Calculated properties

PBEsol predicts that the band of the Si-O stretch of OH bonded to Si (mixed with the motion of the slab's own bonds; the higher in wavenumber of 2 such; one mode per cell) at the reacting site before the step O-H* + SiHCl3 → O-SiHCl2* + HCl on SiO2 (amorphous, surface OH: 4.1 nm⁻²) (1.5 nm² cell) (remark: such values missed their lab check in r2SCAN+rVV10; one small patch, and a learned potential made the glass) has a harmonic wavenumber of 944 cm-1.
HSE06 on r2SCAN geometries predicts that an O atom (neighbours Ga at 1.81 Å (which has 4 O), Zn at 1.93 Å (5 O), In at 2.20 Å (4 O); 2.78 Å from the defect) at interstitial H (charge -1; as H on metal; nearest metals In at 1.8 Å, In at 2.8 Å, Ga at 3.0 Å, Zn at 3.2 Å and In at 3.3 Å) in low-density amorphous InGaZnO4 (5.24 g/cm³) (remark: such values missed their lab check; a learned potential made the glass; usually not the lowest form at this charge; includes a lasting rearrangement of the glass) has a quadrupole coupling C_Q of ¹⁷O of 4.39 MHz and a field-gradient asymmetry η of 0.77.